Calculated properties

crystal  symmetry  method  remark  result
B18OsRe5ScTi14  No. 38  r2SCAN meta-GGA  -  magnetization M 0.00 μ_B/atom
Ti2GaC (0001) [P63/mmc] on a BeS (100) [F-43m] substrate  -  r²SCAN+rVV10  -  shortest interatomic distance across the interface 2.29 Å; interface dipole -1.15 eV
Sc5Ti6B10C6  P-3m1  r²SCAN+rVV10  -  magnetization M 0.00 μ_B/atom
ScN (100) [Fm-3m] on top of MgSiN2 (100) [Pna21], fit 2  -  r²SCAN+rVV10 with HSE06 band edges  -  VBO (ScN relative to MgSiN2) 1.01 eV; CBO (ScN relative to MgSiN2) -3.65 eV
vertical MoO3/BiOBr heterostructure of monolayers  -  HSE06 with r²SCAN's spin-orbit shift  -  calculated bandgap of BiOBr 3.08 eV; calculated bandgap of MoO3 3.04 eV
Ti2AlN (0001) [P63/mmc]/In4Sn3O12 (001) [P-1] interface  -  r²SCAN+rVV10 with HSE06 band edges  this method failed a lab check: a barrier's change between two metals on one substrate  n-SBH -0.761 eV; p-SBH 3.54 eV
Ga0.0625In0.9375As/Al0.25Ga0.75As0.0625Sb0.9375 heterostructure, coherently strained to (001)-oriented InP  -  HSE06 + spin-orbit coupling  -  CBO (Al0.25Ga0.75As0.0625Sb0.9375 relative to Ga0.0625In0.9375As) 1.09 eV; VBO (Ga0.0625In0.9375As relative to Al0.25Ga0.75As0.0625Sb0.9375) -0.577 eV; calculated bandgap of Ga0.0625In0.9375As 0.346 eV; calculated bandgap of Al0.25Ga0.75As0.0625Sb0.9375 0.857 eV
Mo2C (101) [Pbcn] on a ZrO2 (101) [P42/nmc] substrate  -  r²SCAN+rVV10  -  shortest interatomic distance across the interface 2.09 Å; interface dipole -0.237 eV
Al6NbZr  No. 123  r2SCAN meta-GGA  -  energy liberated by reaction with solid Al 0.00 eV per Al atom; relative mass increase Δm/m0 for the first Al uptake step 0.0 %
BaGeF6 (11-20) [R-3m] on top of SrSiO3 (10-1) [C2/c]  -  r²SCAN+rVV10 with HSE06 band edges  -  VBO (BaGeF6 relative to SrSiO3) -2.65 eV; CBO (BaGeF6 relative to SrSiO3) -0.553 eV
PbF2 (110) [Fm-3m] on top of Rb2Se (110) [Fm-3m], fit 2  -  r²SCAN+rVV10 with HSE06 band edges  -  VBO (PbF2 relative to Rb2Se) -2.12 eV; CBO (PbF2 relative to Rb2Se) 0.675 eV
Fm-3m MgO(100) on Fm-3m Mg2Si(110)  -  r²SCAN+rVV10 with HSE06 band edges  -  VBO (MgO relative to Mg2Si) -3.34 eV; CBO (MgO relative to Mg2Si) 2.81 eV